Crystal, Symmetry, Theory, Mean distance from Sn to its 4 nearest neighbours [Å]
MgSn2O3, "C2/m, no. 12", r2SCAN, 2.197
ordered Sn0.75Si0.25AsS, "P1, no. 1", HSE06+D3, 2.535